DFT results

Mg4SnBi in C2/m; r2SCAN; resistivity times mean free path along worst axis 32.9 ×10⁻¹⁶ Ω m²
LaYInAl in P4mm; r2SCAN; states at the Fermi level per eV per atom of its element (La 5d) 0.72; states at the Fermi level per eV per atom of its element (La 4f) 0.12; states at the Fermi level per eV per atom of its element (Y 4d) 0.51; states at the Fermi level per eV per atom of its element (In 5s) 0.062; states at the Fermi level per eV per atom of its element (In 5p) 0.27; states at the Fermi level per eV per atom of its element (Al 3p) 0.25
TbErNCl3 in #12; r2SCAN+rVV10; volume 21.9 Å³ per atom
Ba2MgH6 in #164; r2SCAN; shear modulus 32.9 GPa; Young's modulus 77.5 GPa; Poisson ratio 0.18; density 3.99 g/cm³; hydrostatic bulk modulus 40.1 GPa; universal anisotropy index 0.26
Ni2CoV3(PO4)6 in #1; r2SCAN+U; elastic constant (C44) 64.3 GPa; elastic constant (C55) 58.4 GPa; elastic constant (C66) 61.5 GPa; elastic constant (C14) 4.4 GPa; elastic constant (C15) -0.8 GPa; elastic constant (C16) -1.7 GPa
SrLa2 in #164; r2SCAN; permittivity at 633 nm (ε1) -9.0; permittivity at 633 nm (ε2) 18
K3BAs2 in #15; r2SCAN+rVV10; electrons per atom (filled shells, K 3p) 6.0; band centre from the valence band top (filled shells, K 3p) -14.48 eV; electrons per atom (filled shells, B 2p) 2.5; electrons per atom (filled shells, As 4s) 1.6; band centre from the valence band top (filled shells, As 4s) -9.73 eV; electrons per atom (filled shells, As 4p) 4.1
CaNiRuAs2 in #119; r2SCAN; magnetisation 0.049 T; spin polarisation at Fermi level 35 %
MgScGaS4 in #74; r2SCAN; computed band gap 0.80 eV
Ni2Zn in #164; r2SCAN; resistivity times mean free path along worst axis 17.4 ×10⁻¹⁶ Ω m²; spin polarisation of current 40 %
Ca6RhCu2 in #14; r2SCAN; electrons per atom (filled shells, Rh 4d) 9.2; band centre from the Fermi level (filled shells, Rh 4d) -2.04 eV; electrons per atom (filled shells, Cu 3d) 9.9; band centre from the Fermi level (filled shells, Cu 3d) -2.83 eV
VSbF10 in P-1; r2SCAN+rVV10; electron mass (along a) 6.5 m_e